DFT results

| Compound | Space group | Method | Remark | ε(0) |
|---|---|---|---|---|
| RbNaCuP | P21/m, No. 11 | PBEsol | doubtful | 12.6 |
| CaCu2O4 | Pmna, No. 53 | PBEsol | doubtful | 11.3 |
| ordered Y2Si0.75Ge1.25O7 | P1, No. 1 | PBEsol | - | 11.2 |
| LaGa3Al4O12 | Cm, No. 8 | PBEsol | - | 14.0 |
| BeZnTeSe | Pmc21, No. 26 | PBEsol | - | 9.6 |
| MgZn5GeO8 | Immm, No. 71 | PBEsol | - | 15.9 |
| KAg3ZrS4 | P-43m, No. 215 | PBEsol | - | 6.3 |
| ordered Mg0.5Zn1.5GaPN4 | P1, No. 1 | r2SCAN+D3(BJ)-ATM | - | 9.4 |
| ordered Mg0.875Zn0.125Se0.125Te0.875 | Pmm2, No. 25 | PBEsol | - | 8.4 |
| SrZrSb2O8 | Cmmm | PBEsol | - | 20.8 |
| ordered AcOBr0.5Cl0.5 | P4mm, No. 99 | PBEsol | - | 13.8 |
| Mg2GaPN4 | Pmn21 | r2SCAN+D3(BJ)-ATM | - | 8.6 |